Computed values

RPBE//rev-vdW-DF2 gives the reaction RuO(tmm)* → Ru(tmm)* + O* on Ru(0001) (tmm: trimethylenemethane) (remark: this method puts whole depositions too far uphill) an energy of reaction with all species adsorbed separately of -0.06 eV. rev-vdW-DF2//r²SCAN+rVV10 gives the reaction Ge2H6 → GeH2(GeH3)* + H* on bare Si₀.₅Ge₀.₅(100) in the p(2×2) buckled-dimer reconstruction (cell footprint 1.22 nm²) (remark: not checked against measurements; one random arrangement of the alloy) a reaction energy from the separated reactants to the adsorbed products of -1.81 eV. optB88-vdW//r²SCAN+rVV10 predicts that the reaction Ru(dmbd)(CO)3 → Ru(dmbd)(CO)2* + CO (Ru(dmbd)(CO)3 = tricarbonyl(2,3-dimethylbutadiene)ruthenium) on amorphous HfO2 with 6.7 OH per nm² (1.19 nm² cell) (remark: not checked against measurements; one patch of a glass that a learned potential made; other bonds change too) has a reaction energy from the separated reactants to the adsorbed products of 0.26 eV, a net reaction energy with reactants and products at infinite separation of 0.48 eV and an E_des of the gaseous product of 0.23 eV. r²SCAN+rVV10//rev-vdW-DF2 gives the dissociation of adsorbed C₂H₅ into adsorbed CH₃CH and H on Mo(110) (remark: not checked against measurements) an energy of reaction with all species adsorbed separately of -0.38 eV. rev-vdW-DF2 gives the reaction SiOC(CF3)(CHC(CF3)(O))* → hfac* + Si* on Ir(211) (hfac: hexafluoroacetylacetonate) (remark: not checked against measurements) an energy of reaction with all species adsorbed separately of 0.31 eV. r²SCAN+rVV10//rev-vdW-DF2 gives the reaction Ti(CH3C(CH3)O)* → Ti* + CH3C(CH3)O* on Si-terminated C54-TiSi2(111) (remark: this method puts whole depositions too far uphill) an energy of reaction with all species adsorbed separately of 0.79 eV. r²SCAN+rVV10//rev-vdW-DF2 predicts that breakdown of Rh(CH₃)Cl₂ already adsorbed on rhodium (111) into RhCl₂* and CH₃* (remark: this method puts whole depositions too far uphill; the slab's lower magnetic state isn't used) has an energy of reaction with all species adsorbed separately of -0.23 eV. r²SCAN+rVV10//rev-vdW-DF2 gives the reaction AlFI3* → AlFI2* + I* on Al-terminated γ-TiAl(110) (remark: this method puts whole depositions too far uphill; the slab's lower magnetic state isn't used) an energy of reaction with all species adsorbed separately of -0.71 eV. RPBE//rev-vdW-DF2 predicts that the elementary step *WF → *W + *F on the Si-terminated tetragonal WSi₂(112) surface (remark: this method puts whole depositions too far uphill) has an energy of reaction with all species adsorbed separately of 0.56 eV. optB88-vdW//rev-vdW-DF2 predicts that the reaction CH3C(CH)NCHCHN* → CH3C(C)NCHCHN* + H* on Al/Ni-terminated NiAl(110) (remark: not checked against measurements) has an energy of reaction with all species adsorbed separately of 0.32 eV. r²SCAN+rVV10 gives the reaction Ru(dmbd)(CO)3 → Ru(dmbd)(CO)2* + CO (Ru(dmbd)(CO)3 = tricarbonyl(2,3-dimethylbutadiene)ruthenium) at a full inhibitor layer of bis(dimethylamino)dimethylsilane (bound by SiMe2(NMe2)2 + H* → SiC4H12N* + C2H7N; 0.7 per nm²) on methylated amorphous SiO₂ as a model for SiOCH, with 2.8 Si–CH₃ nm⁻² and 1.4 OH nm⁻² (cell footprint 1.45 nm²) (remark: not checked against measurements; a spectator ligand has slipped on or left its metal; one patch of a glass that a learned potential made; the slab may have a lower form) a net reaction energy with reactants and products at infinite separation of 2.30 eV. RPBE//r²SCAN+rVV10 gives the reaction O-H* + ZnCl2 → O-ZnCl* + HCl (first ligand exchange) on hydroxylated β-Ga₂O₃(010) with a terminal-OH coverage of 5.8 per nm² and a bridging-OH coverage of 5.8 per nm² (cell cross-section 1.37 nm² parallel to the surface) (remark: not checked against measurements) a net reaction energy including product desorption, from separated reactants to separated products of -0.01 eV, a pre-desorption reaction energy, from separated reactants to adsorbed products of -0.15 eV and a desorption energy of the gas-phase product of 0.14 eV. optB88-vdW//r²SCAN+rVV10 gives the reaction MoO2(acac)2 → MoO(acac)2* + O* (MoO2(acac)2 = bis(acetylacetonato)dioxomolybdenum) on clean (110) surface of tungsten (cell footprint 1.48 nm²) (remark: not checked against measurements; a structure isn't fully relaxed; other bonds change too) a reaction energy from the separated reactants to the adsorbed products, with the surface annealed of -6.03 eV. RPBE//rev-vdW-DF2 gives *CH₃CH → *CH₂CH + *H on Mo₅Si₃(110) (Si-terminated) (remark: not checked against measurements) an energy of reaction with all species adsorbed separately of 0.19 eV. r²SCAN+rVV10//rev-vdW-DF2 gives the cleavage of adsorbed SiH₂N(C(CH₃)(NCH₃))(CH₃) into surface-bound N,N'-dimethylacetamidinate and SiH₂ on the nickel-terminated (100) face of delta-Ni₂Si (axes chosen so that b < a < c) (Me-amd: N,N'-dimethylacetamidinate) (remark: not checked against measurements) an energy of reaction with all species adsorbed separately of 0.34 eV. HSE06-D3(BJ)//r²SCAN+rVV10 gives the etch step (*N)2SiF2 + H2(g) → (*N)SiHF2 + *NH (H2 breaking the Si-N back bond; once the site has reacted with 1 HF; the site also has a dative bond to *NH2) on (0001) surface of β-Si₃N₄ with 6.0 NH₂ nm⁻² and 6.0 NH nm⁻² (simulation cell with a 1.50 nm² cross-section parallel to the surface) (remark: not checked against measurements; other bonds change too) a ΔE from the separated reactants to the product of 0.02 eV and an E_rxn at the lowest-energy site found, separated reactants → product of -0.01 eV. rev-vdW-DF2 gives the reaction CH3NCH2* + O* → CH3NCH* + OH* on Cu(111) (remark: not checked against measurements) an energy of reaction with all species adsorbed separately of -0.19 eV. RPBE//rev-vdW-DF2 gives Nb(CH₂)(CH₃)₂Cl₂(ads) → Nb(CH₃)₂Cl₂(ads) + CH₂(ads) on NbSi₂(10-12) with Si termination (remark: this method puts whole depositions too far uphill; a bond is so stretched that an adsorbate may be little more than its pieces; the surface itself rearranges) an energy of reaction with all species adsorbed separately of -0.30 eV. r²SCAN+rVV10//rev-vdW-DF2 predicts that AlH₃Cl(ads) → AlH₂Cl(ads) + H(ads) on Al-terminated θ-phase CuAl₂(001) (remark: this method puts whole depositions too far uphill) has an energy of reaction with all species adsorbed separately of 0.36 eV. optB88-vdW//rev-vdW-DF2 gives the reaction cyclo[C(CH3)(Si)CHCHCHCH]* → (MeCp)* + Si* on Si-terminated PtSi(011) (axes b < a < c) (remark: not checked against measurements) an energy of reaction with all species adsorbed separately of 0.09 eV. RPBE//rev-vdW-DF2 predicts that the dissociation of CHC* into C2* and H* on the Si-terminated HfSi(210) surface (lattice parameters b < c < a) (remark: not checked against measurements) has an energy of reaction with all species adsorbed separately of 0.35 eV. optB88-vdW//rev-vdW-DF2 predicts that the reaction Al(C2H5)Cl2* → Al(C2H5)Cl* + Cl* on Al/Co-terminated CoAl(110) (remark: this method puts whole depositions too far uphill) has an energy of reaction with all species adsorbed separately of -0.31 eV. r²SCAN+rVV10 gives the reaction O-H* + CoCp(CO)2 → O-Co(CO)2* + CpH (CoCp(CO)2 = dicarbonyl(cyclopentadienyl)cobalt) on amorphous Al₂O₃ with 7.2×10¹⁴ OH/cm² (cell footprint 1.11 nm²) (remark: not checked against measurements; one patch of a glass that a learned potential made; the slab has a lower form) a reaction energy from the separated reactants to the adsorbed products of -0.27 eV, a net reaction energy with reactants and products at infinite separation of 0.28 eV and an E_des of the gaseous product of 0.55 eV. r²SCAN+rVV10 gives the reaction [C4H3S]* + MoO2Cl2 → Cl* + [C4H3S]MoO2Cl* at a full inhibitor layer of thiophene (bound by thiophene → C4H3S* + ½ H2; 3.9 per nm²) on bare TiN(100) (1.78 nm² cell) (remark: not checked against measurements; its electronic state is in doubt; other bonds change too) a reaction energy from the separated reactants to the adsorbed products of -2.37 eV.